First-principles data

crystal  space group  system  theory  remark  result
trigonal Y2Zn3Zr  P-3m1, trigonal  -  PET-OMAD-S (machine-learned potential)  -  volume 20.3 Å³ per atom
TaRh2  -  (001) film, about 12 Å thick, with Ir for the outermost Rh  DFT-PBEsol  -  density of states within about 0.2 eV of the Fermi level 0.521 states/eV per atom
monoclinic C2La6N  C2/m, monoclinic  -  PET-OMAD-S (machine-learned potential)  without LO-TO splitting  highest zone-center phonon frequency 356 cm⁻¹
Sr2Cu4AsSb3  P-4m2  neutral Cu vacancy (site 2 of 3), 30-atom cell  HISS  -  density of states within about 0.4 eV of the Fermi level 0.273 states/eV per atom
I2Pb  -  silver atom occupying a lead lattice site in a sheet, 1 out of 12  DFT-PBEsol  -  net spin moment of the cell 1 μB; largest spin moment on one atom 0.193 μB
MnPt3O8  -  neutral Pt vacancy in a sheet, 36-atom cell  HISS  not the ground state; doubtful: the run may have ended in a false, metastable or unconverged electronic or spin state  electron affinity 7.21 eV
trigonal CNSc3Sn  P-3m1, trigonal  neutral scandium vacancy (next to 6 N), periodic cell with 36 atoms  DFT (r2SCAN)  -  mean outward shift of the defect site's first shell of neighbours 0.182 Å; largest shift of a host atom 0.187 Å
tetragonal Ag2CdGeTe4  I-4, tetragonal  neutral germanium-on-cadmium antisite, supercell size: 32 atoms, reference: pure elements  LAK  doubtful: it includes the strain energy of another functional's geometry  formation energy 1.88 eV